Computed values

Task: estimate the GLLB-SC result for Ge2BiSbTe5 in Cm.
Answer: reciprocal of the direction-averaged inverse hole effective mass 0.076 m₀